Computed values

| crystal | symmetry | system | theory | result |
|---|---|---|---|---|
| cubic double perovskite Sr2AlNbO6 | - | conduction electrons | r2SCAN + spin-orbit coupling | highest power factor over relaxation time (300 K) 23 ×10¹⁰ W/(m K² s); highest power factor over relaxation time (600 K) 57 ×10¹⁰ W/(m K² s); highest power factor over relaxation time (900 K) 80 ×10¹⁰ W/(m K² s) |
| La4O4Se2S | Amm2 | valence-band holes | r2SCAN + spin-orbit coupling | highest power factor over relaxation time (300 K) 31 ×10¹⁰ W/(m K² s); highest power factor over relaxation time (600 K) 55 ×10¹⁰ W/(m K² s); highest power factor over relaxation time (900 K) 67 ×10¹⁰ W/(m K² s) |
| GaRuO4 | P21/c | - | r2SCAN and PBEsol+U | static dielectric constant 30 |
| Na3FeF6 | P21/c | - | r2SCAN+U | rms displacement at 298 K (Na, a) 0.127 Å; rms displacement at 298 K (Na, b) 0.116 Å; rms displacement at 298 K (Na, c) 0.146 Å; rms displacement at 298 K (Fe, a) 0.091 Å; rms displacement at 298 K (Fe, b) 0.086 Å; rms displacement at 298 K (Fe, c) 0.092 Å |